Calculated properties

formula  symmetry  theory  volume [Å³ per atom]
In4PAs2Sb  I-42m  PBEsol  28.9
BiSb7O12  P1  PBEsol  15.8